r2SCAN+rVV10 gives LaBiCl6 (P-6) a theoretical energy gap of 3.66 eV.
r2SCAN meta-GGA predicts that AgRhF4 (#14) has a theoretical energy gap of 0.98 eV.
r2SCAN meta-GGA predicts that La2Ru2Al (#14) has a theoretical energy gap of 0.00 eV.
HSE06 hybrid DFT gives MgZnO2 (I41/amd) a theoretical energy gap of 3.77 eV. In the lab, Mg0.5Zn0.5O (alloy) shows a band gap of 4.5 eV (film).